DFT results

## isolated slab with 6 metal-atom layers built from bulk P21/c Hf$_{0.5}$Zr$_{0.5}$O$_2$ in the (001) orientation, Hf and Zr on alternate atomic planes, top and bottom surfaces each with 1 × (2 Cl in place of one O) per 27 Å² cell
HSE06 on r2SCAN+rVV10 geometries results
remark: this method missed its lab check; the k-mesh can miss a band edge
ionization energy (IE) from the bulk VBM to the higher of the two faces' vacuum levels: 9.33 eV
E$_{vac}$ − E$_{VBM}$(bulk) on the side with the lower vacuum level: 8.89 eV

## a free-standing (011) film of 8 cation layers cut from polar orthorhombic (Pca21) ZrO2, polar axis c, with 1 × (O replaced by N on the positive face and H⁺ added on the negative face) per 38 Å² cell
r2SCAN+rVV10 results
remark: the same calculation in HSE06 missed its lab check; sensitive to the arrangement of H; the k-mesh can miss a band edge
bulk-based ionization potential (IP) of the positive polar face: 6.30 eV
bulk-referenced ionization potential of the negatively polarized surface: 6.09 eV